When S on O's site next to interstitial O in α-quartz SiO2 (P3221) (in its lowest form at each charge) is calculated with DD-r²SCAN (remark: not checked against measurements), the ΔV_rel (q = +1, E_F = E_V) is 35.4 Å^3 and the relaxation volume at charge +1, Fermi level at the bottom of the conduction band is 56.1 Å^3.
When an interstitial H atom next to a La substitutional on Al (H_i–La_Al) in alpha-aluminium oxide (energetically preferred configuration in each charge state) is calculated with DD-r²SCAN (remark: not checked against measurements), the ΔV_rel (q = +1, E_F = E_V) is 20.8 Å^3, the relaxation volume at charge +1, Fermi level at the bottom of the conduction band is 28.9 Å^3, the formation energy shift per percent of tensile biaxial (001) strain, q = +1, at E_F = E_V is -610 meV/%, the dE_f/dε for uniaxial stress ∥ [100] (ε > 0 in tension, q = +1, E_F = E_VBM, min. over orientations) is -228 meV/% and the strain coefficient of the formation energy (tension positive) for uniaxial loading along [100] with free lateral relaxation, most positive over orientations, charge +1, Fermi level at E_V is -192 meV/%.
When He bound to the Zr vacancy in zirconium mononitride (ZrN) (Fm-3m) (He adjacent to 6 N) is calculated with DFT (r2SCAN) (remark: rough, from a coarse k-mesh), the trace of the relaxation volume tensor is -1.7 Å^3.
When a vacant Hf site next to a Nb substitutional on Hf (VHf–NbHf) in monoclinic hafnium dioxide (energetically preferred configuration in each charge state) is calculated with hybrid DFT (HSE06) (remark: not checked against measurements), the ΔV_rel (q = -3, E_F = E_V) is 4.1 Å^3, the relaxation volume at charge -3, Fermi level at the bottom of the conduction band is 3.9 Å^3, the formation energy shift per percent of tensile biaxial (001) strain, q = -3, at E_F = E_V is -180 meV/% and the formation energy change per unit tensile strain under [100] uniaxial stress, q = -3, E_F at the valence band maximum is -149 meV/%.